SbFeSe$_3$ in R3 by AM05+U → largest spin moment on one atom 3.640 μB